Computed values

When Mg3Hg4Se7 [R3m] (R3m ordering, 29% unlike pairs) is calculated with HSE06, the formation energy per atom is -0.78 eV per atom.
We ran vdW-DF-C09 on Ge4SF6 [R3] (remark: doubtful: it includes the strain energy of another functional's geometry) and found that its formation energy per atom is -1.76 eV per atom.
We ran PET-OMat-S (machine-learned potential) on Sc3IrCuNiAl3 [P-62m] and found that its formation energy per atom is -0.67 eV per atom.
We ran PET-OMat-S (machine-learned potential) on Ir4Ru5 [I4/mmm] and found that its formation energy per atom is 0.04 eV per atom.